DFT results

Compound, Case, Method, Remark, Result
"Zn-substituted GaAlAs₂ (P-4m2, 6.25% of Al atoms replaced, dopant density 6.8×10²⁰ cm⁻³)", "ordered alloy, periodic array of neutral dopants, at the undoped r2SCAN lattice, no spin-orbit coupling", LAK on r2SCAN geometries, not checked against measurements, "height of the zone-center valley above the bottom of the conduction band in the pure host 0.143 eV; Γ-valley energy relative to the conduction band edge (doped minus undoped) -0.004 eV; energy of the conduction-band valley at fractional position 0.94 along the Γ→M line relative to the conduction-band minimum, undoped host 0.248 eV; change upon doping in the energy offset from the CBM of the conduction valley at fractional position 0.94 on the path from Γ to M 0.023 eV"
Ge (Fd-3m) with V on 3.12% of the Ge sites (1.4×10²¹ cm⁻³), "periodic array of neutral dopants, at the undoped r2SCAN lattice, no spin-orbit coupling, conduction band edge taken at L", HSE06 on r2SCAN geometries, not checked against measurements, height of the zone-center valley above the bottom of the conduction band in the pure host -0.047 eV; Γ-valley energy relative to the conduction band edge (doped minus undoped) 0.098 eV; position of the conduction band's Δ minimum (k = 0.81 ΓX) with respect to Ec before doping 0.323 eV
"C-substituted GaAlAs₂ (P-4m2, 6.25% of Ga atoms replaced, dopant density 6.8×10²⁰ cm⁻³)", "ordered alloy, periodic array of neutral dopants, at the undoped r2SCAN lattice, no spin-orbit coupling", DFT-r2SCAN, not checked against measurements, "height of the zone-center valley above the bottom of the conduction band in the pure host 0.074 eV; energy of the conduction-band valley at fractional position 0.94 along the Γ→M line relative to the conduction-band minimum, undoped host 0.304 eV"